Q: What does r2SCAN+D4 give for Mg<sub>2</sub>SbSe<sub>2</sub> (space group P6<sub>3</sub>/mmc, #194)?
A: The cell volume per atom is 25 Å³/atom.